hexagonal Co6HfGe4 (P-6m2, No. 187) was studied in AM05, where its calculated band gap equals 0.00 eV.
Within HSE06, monoclinic La3Co2Ni4 (C2/m, No. 12) is found to have a calculated band gap of 0.00 eV.
monoclinic Si2GeC3 (Cm, No. 8) was studied in SCAN, where its calculated band gap equals 2.36 eV.
When bulk Si (α) is measured, the band gap is 1.1 eV. The (010) surface of monoclinic Si (silicon) (P21/m, No. 11) (H-terminated 5.8 Å slab) was studied in HSE06, where its calculated band gap equals 3.05 eV.
The (110) surface of NiGe2 (Fm-3m) (10.0 Å film) was studied in GAM, where its calculated band gap equals 0.00 eV.
Within HSEsol+SOC, a (101) slab of Ca4PtAu (thickness ≈ 12 Å, indexed as {111} in the underlying cubic cell, Sr substituted for the outermost Ca) is found to have a calculated band gap of 0.00 eV.
Within HISS, the (100) surface of orthorhombic Sc2NiIn2Sn4 (Cmmm, No. 65) (thickness t = 6.3 Å) is found to have a calculated band gap of 0.00 eV.
orthorhombic CuAgIn4Sb2Se4 (C222, No. 21) was studied in HSE06, where its calculated band gap equals 0.18 eV.
The (10-10) surface of NbCrP (P-62m) (5.5 Å film) was studied in HSE06, where its calculated band gap equals 0.00 eV.
tetragonal BeZnSn2As4 (I-4, No. 82) was studied in GGA-PBEsol, where its calculated band gap equals 0.39 eV.
Within HSE06, stannite Cu2CdSiTe4 (I-42m, No. 121) is found to have a calculated band gap of 1.26 eV.
A (010) film of HfIn2 (about 14 Å thick, with Sn for the outermost In) was studied in HSE06, where its calculated band gap equals 0.00 eV.